Calculated properties

Calculations on monoclinic Al5InP3As3 (Cm) with MACE-MPA-0 (machine-learned potential) (remark: without LO-TO splitting) yield a highest-frequency Γ mode without LO–TO splitting of 390 cm^-1.
Calculations on orthorhombic ordered Hf0.25Zr0.25Ti0.5O2 (Imm2) with mBJ yield a calculated largest Eg near the Fermi energy of 3.300 eV and a calculated E_LUMO − E_HOMO of 3.300 eV.
With DFT-LDA, we obtain for Sn substituting for Al (4-fold site) in ScAl3C3 (P63/mmc) (1 in 24) (remark: doubtful: it includes the strain energy of another functional's geometry) an energy of substitution of 2.3 eV.
With PET-OMat-S+D3(BJ) (machine-learned potential), we obtain for hexagonal Cd4Ca4As3PCl4 (P-6m2) a max. Γ phonon freq. (computed cell) of 260.2 cm^-1 and a ΔE_mix vs. P-6m2 CdCaAsCl and P-6m2 CdCaPCl of -0.147 meV/atom.
In experiments on Ga2O3 (C2/m), the smallest direct gap is 4.9 eV (β, ARPES). Calculations on beta-Ga2O3 (C2/m) with HSE06@PBE yield a calculated minimum direct energy gap of 3.660 eV.
With r²SCAN+D4+SOC, we obtain for a (11-20) thin film of ZnSe (about 8 Å thick, with S for the outermost Se) an ionization potential of 6.3 eV.
Calculations on the neutral V_N defect in tetragonal ordered In0.5Al0.5N (I-42d) (32-atom cell) with DFT-LDA yield a largest displacement of a host atom of 0.188 angstrom.
Calculations on a neutral C-on-Si antisite in Si4Ge3C (P-43m) (32-atom cell, from the pure elements) with optB88-vdW (remark: doubtful: it includes the strain energy of another functional's geometry) yield an E_f of 2.4 eV.
With DFT (PBE), we obtain for a (001)-oriented MnP-type PtGe surface (9.3 Å film) a ⟨dNN⟩ of 2.508 angstrom, an extent of the slab's atomic coordinates along the surface normal of 8.449 angstrom and a shortest nearest-neighbor distance of 2.470 angstrom.
Calculations on tetragonal ordered Cs1.5Rb0.5PtCl6 (P-4m2) with DFT (r2SCAN) (remark: doubtful) yield a conduction-band effective mass of 0.88 m₀.
With DFT (PBE), we obtain for a (001)-oriented cubic PtBiTe surface (P213) (6.8 Å film) a ⟨dNN⟩ of 2.710 angstrom, an extent of the slab's atomic coordinates along the surface normal of 5.363 angstrom and a shortest nearest-neighbor distance of 2.644 angstrom.
Calculations on the (001) surface of PdNi2 (C2/c) (10.5 Å film) with DFT (PBEsol) yield an electronic DOS in a window of about ±0.2 eV centered on the Fermi energy of 1.683 states/eV per atom, a spin polarization around the Fermi energy of -79.43 % and a maximum spin magnetic moment on a single atom of 0.775 μ_B.